DFT results

1. NiFe (No. 187), (11-20) surface plane, film thickness 4.9 Å: optB88-vdW (remark: doubtful) density of states within about 0.2 eV of the Fermi level 1.000 states/eV per atom, spin polarisation near the Fermi level -66.11 %
2. Heusler MnFe2Si, (110) surface plane, film thickness 7.7 Å: DFT (PBEsol) (remark: doubtful) density of states within about 0.2 eV of the Fermi level 0.941 states/eV per atom, spin polarisation near the Fermi level 41.41 %, largest spin moment on one atom 2.524 μB
3. ordered NiPS1.5Te1.5 (No. 8), two-dimensional crystal, 2-layer: DFT-LDA density of states within about 0.2 eV of the Fermi level 0.410 states/eV per atom
4. titanium monosilicide, (100) slab, roughly 13 Å in thickness, outermost Si sites occupied by C: DFT (PBEsol) density of states within about 0.2 eV of the Fermi level 0.446 states/eV per atom
5. PtNi6 (No. 12): DFT (PBEsol) density of states within about 0.2 eV of the Fermi level 1.596 states/eV per atom, spin polarisation near the Fermi level -73.88 %, largest spin moment on one atom 0.652 μB
6. CrAs (Pnma), (100) surface, 11.2 Å film: DFT (PBEsol) (remark: doubtful: the cells may differ in a second way, such as a distortion that only some of them made, so their differences needn't come from the stated change) density of states within about 0.2 eV of the Fermi level 0.686 states/eV per atom, spin polarisation near the Fermi level 31.97 %, largest spin moment on one atom 3.102 μB
7. TaWN2 (No. 44): DFT (PBE) density of states within about 0.2 eV of the Fermi level 0.366 states/eV per atom
8. ordered CuIn0.5Al1.5 (No. 42), (110) surface plane, film thickness 6.5 Å: DFT (PBE) (remark: doubtful) density of states within about 0.2 eV of the Fermi level 0.287 states/eV per atom
9. molybdenum digermanide, (001) slab, roughly 12 Å in thickness, outermost Ge sites occupied by Al: PBEsol+SOC density of states within about 0.2 eV of the Fermi level 0.769 states/eV per atom
10. Cu3Au-type MnPt3, (111) surface plane, film thickness 4.5 Å: DFT (PBE) density of states within about 0.2 eV of the Fermi level 1.093 states/eV per atom, largest spin moment on one atom 3.935 μB
11. NbGeSb (No. 129): DFT (PBEsol) density of states within about 0.2 eV of the Fermi level 0.265 states/eV per atom
12. ordered Zr0.5Ti0.5Te2 (No. 10), two-dimensional crystal, 1 layer thick: DFT-LDA (remark: doubtful) density of states within about 0.2 eV of the Fermi level 0.368 states/eV per atom
13. IrRh5 (No. 12), (100) surface plane, film thickness 19.9 Å: DFT (PBE) density of states within about 0.2 eV of the Fermi level 1.422 states/eV per atom
14. Ru2Pt2NiAl5 (No. 99): DFT (PBE) density of states within about 0.2 eV of the Fermi level 0.393 states/eV per atom, shear modulus (Hill average) 81.62 GPa, Young's modulus (Hill average) 213.6 GPa, elastic constant C11 256.4 GPa, elastic constant C12 164.2 GPa, elastic constant C13 130.3 GPa
15. Ni (Fm-3m): WC density of states within about 0.2 eV of the Fermi level 1.612 states/eV per atom, mean Fermi velocity 2.929 10⁵ m/s, spin polarisation near the Fermi level -78.93 %, largest spin moment on one atom 0.670 μB [experiment: ordered moment 0.6 μB (fcc, for Ni, 0 K, neutron diffraction)]
16. diniobium carbide, (10-10) slab, roughly 11 Å in thickness, outermost Nb sites occupied by Ta: DFT (PBE) density of states within about 0.2 eV of the Fermi level 0.771 states/eV per atom
17. strontium disilicide, (001) slab, roughly 8 Å in thickness, outermost Si sites occupied by Ge: DFT (PBEsol) density of states within about 0.2 eV of the Fermi level 0.635 states/eV per atom
18. PtNiGe2 (No. 26), (010) surface plane, film thickness 12.1 Å: DFT (PBEsol) density of states within about 0.2 eV of the Fermi level 0.524 states/eV per atom
19. ordered NbAs0.5P0.5 (No. 44), (010) surface plane, film thickness 6.8 Å: DFT (PBEsol) density of states within about 0.2 eV of the Fermi level 0.583 states/eV per atom
20. ordered W0.75Mo0.25Si2 (No. 71), (010) surface plane, film thickness 11.8 Å: DFT (PBE) density of states within about 0.2 eV of the Fermi level 0.483 states/eV per atom
21. TiNbCN (R3m), (11-20) surface, 9.3 Å film: DFT (PBE) (remark: doubtful) density of states within about 0.2 eV of the Fermi level 0.338 states/eV per atom
22. GaAlNAs (P3m1): DFT (PBE) density of states within about 0.2 eV of the Fermi level 0.149 states/eV per atom
23. In6Sn (No. 12), (110) surface plane, film thickness 9.7 Å: DFT (r2SCAN) density of states within about 0.2 eV of the Fermi level 0.389 states/eV per atom
24. FeCoSi4 (No. 12), (100) surface plane, film thickness 12.3 Å: DFT (PBEsol) (remark: doubtful) density of states within about 0.2 eV of the Fermi level 0.610 states/eV per atom